2H-MoTe2 (space group P63/mmc), Ag(Mo) center, 1 out of 8 / r²SCAN+rVV10 / lattice constant a: 3.558 Å / lattice constant c: 14.46 Å / mean distance from the doped site to its 6 nearest neighbours: 2.922 Å / change in volume per atom: 2.557 %
MgAg3Zn3 (space group P63/m) / r²SCAN+D4 / volume: 15.8 Å³ per atom